Calculated properties

Crystal	Space group	Case	Method	Remark	Result
La2FeSnS6	Fm-3m	-	RPBE	-	density of states within about 0.2 eV of the Fermi level 0.626 states/eV per atom; spin polarisation near the Fermi level -81.27 %; largest spin moment on one atom 1.518 μB
CoPdCuIn	F-43m	on the lattice of CoNiCuIn	r2SCAN	doubtful	density of states within about 0.2 eV of the Fermi level 0.562 states/eV per atom; spin polarisation near the Fermi level -49.04 %
Al3InSb4	Pm-3m	-	SCAN	-	density of states within about 0.2 eV of the Fermi level 0.543 states/eV per atom
SnReSSe3	P3m1	-3% biaxial strain in the (0001) plane	LAK	-	density of states within about 0.2 eV of the Fermi level 0.597 states/eV per atom
Nb4CAs3	Pmmm	-	PBE	-	density of states within about 0.2 eV of the Fermi level 0.764 states/eV per atom
anti-CdI2-type silver oxide	-	+1.5% biaxial strain in the (0001) plane	PBEsol	-	density of states within about 0.2 eV of the Fermi level 0.606 states/eV per atom; mean Fermi velocity 3.992 10⁵ m/s; energy relative to the unstrained cell 1.320 meV/atom; mean in-plane stress, positive in tension 1.171 GPa
AgInO2	R-3m	at 20 GPa	PBE	doubtful	density of states within about 0.2 eV of the Fermi level 0.083 states/eV per atom
Ag2Cu2PF	P4mm	-	PBEsol	-	density of states within about 0.2 eV of the Fermi level 0.099 states/eV per atom
Hg2SSe	R-3m	-	PBE	-	density of states within about 0.2 eV of the Fermi level 0.527 states/eV per atom; mean Fermi velocity 4.815 10⁵ m/s
InSb (indium antimonide)	P4/mmm	on the lattice of BiSb	PBEsol	-	density of states within about 0.2 eV of the Fermi level 0.591 states/eV per atom
Nb4TaC2N3	P-6m2	-	PBEsol	-	density of states within about 0.2 eV of the Fermi level 0.429 states/eV per atom
NbWS3Te	P3m1	-3% biaxial strain in the (0001) plane	r2SCAN+rVV10	-	density of states within about 0.2 eV of the Fermi level 0.271 states/eV per atom
θ-TaN	P-6m2	+0.5% biaxial strain in the (0001) plane	PBE	-	density of states within about 0.2 eV of the Fermi level 0.035 states/eV per atom; energy relative to the unstrained cell 1.120 meV/atom; mean in-plane stress, positive in tension 3.850 GPa
Pb2ZnS2Se	P-3m1	-	RPBE	doubtful	density of states within about 0.2 eV of the Fermi level 0.017 states/eV per atom
Cd2Mn3O5	I4/mmm	-	PBEsol	-	density of states within about 0.2 eV of the Fermi level 0.194 states/eV per atom; spin polarisation near the Fermi level 64.91 %; largest spin moment on one atom 4.476 μB
WNbCN	Pmm2	on the lattice of TaNbCN	PBE	-	density of states within about 0.2 eV of the Fermi level 0.126 states/eV per atom
HfPtSe2Te2	P2/m	at 1 GPa	r2SCAN+rVV10	-	density of states within about 0.2 eV of the Fermi level 0.180 states/eV per atom
InAl3C3	P-6m2	+1.5% uniaxial strain along [1-100]	LAK	-	density of states within about 0.2 eV of the Fermi level 0.160 states/eV per atom
Co2CrSi	Fm-3m	-	PBE	-	density of states within about 0.2 eV of the Fermi level 0.546 states/eV per atom; mean Fermi velocity 1.970 10⁵ m/s; spin polarisation near the Fermi level 99.67 %; largest spin moment on one atom 2.057 μB
PdNiSi2	Pmc21	-2.4% uniaxial strain along [100]	r2SCAN	-	density of states within about 0.2 eV of the Fermi level 0.276 states/eV per atom; uniaxial stress, positive in tension -1.892 GPa
NbVNi6	C2/m	-2% uniaxial strain along [001]	PBEsol	-	density of states within about 0.2 eV of the Fermi level 0.533 states/eV per atom; energy relative to the unstrained cell 2.375 meV/atom; uniaxial stress, positive in tension -3.224 GPa
YRe2SiC	Cmcm	at 8 GPa	r2SCAN	-	density of states within about 0.2 eV of the Fermi level 0.402 states/eV per atom
RuNiGe2	Pmc21	+2.4% biaxial strain in the (001) plane, other dimensions held	vdW-DF-cx	-	density of states within about 0.2 eV of the Fermi level 0.274 states/eV per atom
V2CN	P4/mmm	-2.4% biaxial strain in the (110) plane	PBE+D2	-	density of states within about 0.2 eV of the Fermi level 0.626 states/eV per atom; mean Fermi velocity 4.739 10⁵ m/s; energy relative to the unstrained cell 24.88 meV/atom; mean in-plane stress, positive in tension -20.05 GPa
NbBGe2	R3m	at 15 GPa	PBEsol	-	density of states within about 0.2 eV of the Fermi level 0.315 states/eV per atom; mean Fermi velocity 6.706 10⁵ m/s
TiZnGa2	P4/mmm	-	PBEsol	-	density of states within about 0.2 eV of the Fermi level 0.304 states/eV per atom; mean Fermi velocity 6.389 10⁵ m/s
stannite-type copper manganese tin selenide	-	on the lattice of Cu2HgSnSe4	PBEsol	-	density of states within about 0.2 eV of the Fermi level 0.203 states/eV per atom; spin polarisation near the Fermi level 8.76 %; largest spin moment on one atom 4.103 μB
GeSi2C2Sn	Imm2	-	TPSS	-	density of states within about 0.2 eV of the Fermi level 0.248 states/eV per atom
NbMo5IrPt	Pmm2	-	r2SCAN	-	density of states within about 0.2 eV of the Fermi level 1.125 states/eV per atom
LaBiFe2O6	R32	-	PBE	-	density of states within about 0.2 eV of the Fermi level 0.508 states/eV per atom; spin polarisation near the Fermi level -57.38 %; largest spin moment on one atom 2.823 μB
TaAg3	Pm-3m	-	LAK	-	density of states within about 0.2 eV of the Fermi level 1.638 states/eV per atom
YAl2 (yttrium dialuminide)	Fd-3m	+1% biaxial strain in the (001) plane	PBEsol	-	density of states within about 0.2 eV of the Fermi level 0.596 states/eV per atom; energy relative to the unstrained cell 2.297 meV/atom; mean in-plane stress, positive in tension 1.960 GPa